Sn₂Si₂Ge₃C (Cmm2)
functional: r2SCAN
mean Ge NN distance: 2.413 angstrom

SnGe₆C (Pm)
functional: r2SCAN
mean Ge NN distance: 2.248 angstrom